Simulation summary

Task: estimate the r²SCAN+SOC result for a neutral Nb vacancy defect (Vac_Nb) (site 3 of 5) in tetragonal TaNb₁₄Mo (P4/mmm) (32-atom cell, from the pure elements) (remark: doubtful: it includes the strain energy of another functional's geometry).
Answer: formation energy 2.84 eV

Q: What does AM05 give for a neutral B vacancy defect (Vac_B) in cubic Mg₂Pt₆B (Fm-3m) (36-atom cell, from the pure elements) (remark: doubtful: it includes the strain energy of another functional's geometry)?
A: The formation energy is 2.08 eV.

Q: What does hybrid DFT (HSE06) give for a neutral Li vacancy defect (Vac_Li) in tetragonal lithium metagallate (I-42d) (32-atom cell, from the pure elements) (remark: doubtful: it includes the strain energy of another functional's geometry)?
A: The formation energy is 5.94 eV.

Q: What does hybrid DFT (HSE06) give for a neutral Mg vacancy in Mg3Pd2Ag3 (P-62m) (24-atom cell, from the pure elements) (remark: doubtful: it includes the strain energy of another functional's geometry)?
A: The formation energy is 1.96 eV.

Task: estimate the hybrid DFT (HSE06) result for a neutral Hf vacancy in Cs2Ag2HfSe4 (C222) (36-atom cell, from the pure elements) (remark: doubtful: it includes the strain energy of another functional's geometry).
Answer: formation energy 7.31 eV

Q: What does optB88-vdW give for a neutral Zr interstitial (Zrᵢ) in hexagonal Zr₄GaSnN₂ (P-6m2) (32-atom cell, from the pure elements) (remark: doubtful: it includes the strain energy of another functional's geometry)?
A: The formation energy is 2.21 eV.

Task: estimate the PET-OMat-S (machine-learned potential) result for a neutral N vacancy defect (Vac_N) (site 1 of 4) in monoclinic Ga₃B₅N₄As₄ (Cm) (32-atom cell, from the pure elements) (remark: doubtful: the cell isn't fully relaxed).
Answer: formation energy 1.11 eV

Q: What does PET-OMat-S (machine-learned potential) give for a neutral Cr vacancy in Hf2ZrCr2N5 (R-3m) (40-atom cell, from the pure elements)?
A: The formation energy is 0.30 eV.